SiBr<sub>2</sub>Cl* → SiBr<sub>2</sub>* + Cl* on the Si-terminated TaSi<sub>2</sub>(10-12) surface by RPBE//rev-vdW-DF2 (remark: not checked against measurements) → energy change of the surface reaction, each species adsorbed on its own -0.14 eV